First-principles data

LaY4As5 [C2/m] by rMS-RPBEl (remark: doubtful: it includes the strain energy of another functional's geometry) -> formation energy per atom -1.6 eV per atom
Ba2Ag3HgGa6 [P-6m2] by r2SCAN-L (remark: doubtful: it includes the strain energy of another functional's geometry) -> formation energy per atom -0.2 eV per atom
W2Sn2Te3S5 [P1] by optB88-vdW -> formation energy per atom -0.3 eV per atom
BaIrO3 [P63mc] by MACE-MPA-0 (machine-learned potential) -> formation energy per atom -1.7 eV per atom
Co3Ag2 [P3m1] by BLYP (remark: doubtful: it includes the strain energy of another functional's geometry) -> formation energy per atom 0.3 eV per atom
AgGe2P3 [Cc] by MS0 (remark: doubtful: it includes the strain energy of another functional's geometry) -> formation energy per atom 0.0 eV per atom
Ga6N3PAs2 [P31m] by DFT (PBEsol) -> formation energy per atom -0.2 eV per atom
SrYAu2Al2 [Pmn2_1] by r2SCAN+rVV10 (remark: doubtful: it includes the strain energy of another functional's geometry) -> formation energy per atom -0.7 eV per atom
AgCu2AsS4 [Pmn2_1] by MS-PBEl (remark: doubtful: it includes the strain energy of another functional's geometry) -> formation energy per atom -0.1 eV per atom
Ti2W3 [R-3m] by r2SCAN meta-GGA -> formation energy per atom 0.0 eV per atom
La2PdIn2 [C2/m] by HSE06 hybrid DFT (remark: doubtful: it includes the strain energy of another functional's geometry) -> formation energy per atom -0.8 eV per atom
TaMoO4 [I41md] by DFT-LDA (remark: doubtful: it includes the strain energy of another functional's geometry) -> formation energy per atom -2.7 eV per atom
Hg2Zn3Se4Te [R3m] by HSE06 hybrid DFT -> formation energy per atom -0.6 eV per atom
Cs2AuP [Cmcm] by HSE06 hybrid DFT -> formation energy per atom -0.5 eV per atom
Bi5SbS4Te5 [Cm] by r2SCAN meta-GGA (remark: doubtful: it includes the strain energy of another functional's geometry) -> formation energy per atom -0.3 eV per atom
Y4In5Se3 [C2/m] by DFT (PBEsol) -> formation energy per atom -0.9 eV per atom